Al3YN4 [Cm], silver on the aluminum site, an ordered alloy, on the 2a site with 4 N neighbours at a mean 1.96 Å, in the growth that favours it most, with chemical potentials relative to the elements of 0 eV for Ag and -2.23 eV for Al by r2SCAN with HSE06 band edges (remark: the host itself is unstable; the chemical potentials are unsure; an unsure finite-size correction; not checked against measurements) => formation energy in the +4 charge state with the Fermi level at the valence band maximum 2.00 eV, formation energy in the +3 charge state with the Fermi level at the valence band maximum 2.24 eV
B-niobium(V) oxide [C2/c], arsenic on the oxygen site, on the 8f site with 2 Nb neighbours at a mean 1.94 Å, in the growth that favours it most, with chemical potentials relative to the elements of 0 eV for As and -3.19 eV for O by r2SCAN with HSE06 band edges (remark: a lower state may be missing; not checked against measurements) => formation energy in the +1 charge state with the Fermi level at the valence band maximum 0.65 eV
α-beryllia, bismuth on the beryllium site, with the pure elements as reservoirs by HSE (remark: an unsure finite-size correction; not checked against measurements) => formation energy in the -5 charge state with the Fermi level at the valence band maximum 53.13 eV
Al7BN8 [Cm], W on B's site, an ordered alloy, in the growth that favours it most, with chemical potentials relative to the elements of 0 eV for W and -1.72 eV for B by r2SCAN with HSE06 band edges (remark: not converged with the cell's size; the host itself is unstable; the chemical potentials are unsure; not checked against measurements) => formation energy in the -3 charge state with the Fermi level at the valence band maximum 16.11 eV